r2SCANh predicts that KV2O4 (Pmmn, No. 59) has a maximum local magnetic moment of 1.41 μB, a Js of 0.37 T and an energetic preference for ferromagnetism over the lowest-lying alternative ordering of 0.0 meV per magnetic atom.